First-principles data

According to DFT-PBEsol, tetragonal Ni3RuY4 (P4/mmm, No. 123) has a bulk modulus of 100 GPa.